Calculations on the (001) surface of FeGa3 [P42/mnm] (9.9 Å film) with GGA-PBE (remark: doubtful) yield an E_vac − E_F of 4.47 eV.
Calculations on a (100)-oriented film of CrO2 (approx. thickness 9 Å, Se instead of the outermost O) with GGA-PBE yield an E_vac − E_F of 5.33 eV.